With PBEsol, we obtain for the (100) face of Pt3Ta (Pmmn) (6.8 Å slab) a work function Φ of 5.2 eV. With r2SCAN, we obtain for the (10-10) face of LiC6 (P6/mmm) (7.5 Å slab) a work function Φ of 5.7 eV. Calculations on a two-dimensional crystal of WTaSe4 (C2/m) (2-layer-thick film) with LDA yield a work function Φ of 5.7 eV. Calculations on a (001) film of CoSi (about 9 Å thick) with PBE yield a work function Φ of 4.5 eV. Calculations on the (0001) face of GaRu3 (P6_3/mmc) (6.5 Å slab) with LDA yield a work function Φ of 5.1 eV. With PBE+D3, we obtain for the (100) face of Ge3Si2C (Imm2) (7.2 Å slab) a work function Φ of 4.8 eV. With optB88-vdW, we obtain for the (100) face of CuNiCo (Imm2) (6.2 Å slab) a work function Φ of 4.3 eV. With PBEsol, we obtain for the (100) face of TiWO4 (I-4m2) (5.9 Å slab) a work function Φ of 4.2 eV. With PBE, we obtain for the (110) surface of CrCo (P4/mmm) (3.5 Å film) (remark: doubtful) a work function Φ of 4.6 eV. With MS2, we obtain for the (11-20) face of TaZrCN (R3m) (4.8 Å slab) a work function Φ of 3.6 eV. Calculations on a thin (0001)-oriented layer of Cu (t ≈ 8 Å, outermost Cu atoms replaced with Pd) with PBEsol yield a work function Φ of 5.4 eV. Calculations on the (11-20) face of CuMn (R-3m) (6.4 Å slab) with PBE (remark: not the ground state) yield a work function Φ of 4.0 eV.